Computed values

Q: What does hybrid DFT (HSE06) give for monoclinic KCuTeBr₆ (space group C2)?
A: The computed bandgap energy is 2.24 eV.

Q: What does hybrid DFT (HSE06) give for monoclinic Li₂Fe(AsO₄)(CO₃) (space group P2₁/m)?
A: The computed bandgap energy is 3.65 eV.

Q: What does hybrid DFT (HSE06) give for monoclinic Ag₃BiTe₄ (space group C2/m)?
A: The computed bandgap energy is 0.00 eV.

Task: estimate the hybrid DFT (HSE06) result for trigonal KNa₂RhH₆ (space group P-3m1).
Answer: computed bandgap energy 3.88 eV

Q: What does hybrid DFT (HSE06) give for CsMgRhCl6 (space group P312)?
A: The computed bandgap energy is 3.64 eV.

Task: estimate the hybrid DFT (HSE06) result for Zr4O5N2 (space group I4cm).
Answer: computed bandgap energy 3.59 eV

Q: What does hybrid DFT (HSE06) give for trigonal CeSiI (space group P-3m1)?
A: The computed bandgap energy is 0.00 eV.

Q: What does hybrid DFT (HSE06) give for tetragonal Ca₂SbAs₂ (space group P4/mbm)?
A: The computed bandgap energy is 0.00 eV.

Q: What does hybrid DFT (HSE06) give for cubic Ba₂CrSbO₆ (space group Fm-3m)?
A: The computed bandgap energy is 2.93 eV.

Q: What does r2SCAN+rVV10 give for trigonal Sr₃EuN₂I₂ (space group P3m1)?
A: The computed bandgap energy is 0.20 eV.

Q: What does DFT (r2SCAN) give for rhombohedral Ca₃Hf₃TaN₈ (space group R-3m)?
A: The computed bandgap energy is 0.00 eV.

Task: estimate the r2SCAN+U result for tetragonal CuCrAsO₆ (space group P4₂nm).
Answer: computed bandgap energy 0.26 eV